First-principles data

[r2SCAN+rVV10] bare monoclinic ZrO2(-111), top Zr atom (originally bonded to 6 O) carrying 1 OCH3 (the surface has 1 H on its O atoms), 1.33 nm² cell: Bader charge of the Zr atom = 2.69 e, total ligand charge from Bader analysis = -0.70 e, outward displacement of the Zr atom = -0.01 Å, shortest surface bond of the Zr atom = 2.04 Å, CN of Zr to the surface (remaining bonds, excluding ligands) = 6
[r2SCAN+rVV10] β-ZrF₄(100) plus one ZrF₄ formula unit, added Zr atom (originally bonded to 6 F) carrying 1 hfac (the surface has 1 F fewer), 1.54 nm² cell: Bader charge of the Zr atom = 2.85 e, total ligand charge from Bader analysis = -0.64 e, outward displacement of the Zr atom = 0.08 Å, shortest surface bond of the Zr atom = 2.09 Å, CN of Zr to the surface (remaining bonds, excluding ligands) = 4
[r2SCAN+rVV10] β-ZrF₄ (1̄11) surface, top Zr atom (originally bonded to 6 F), 1.80 nm² cell: Bader charge of the Zr atom = 2.89 e, shortest surface bond of the Zr atom = 1.99 Å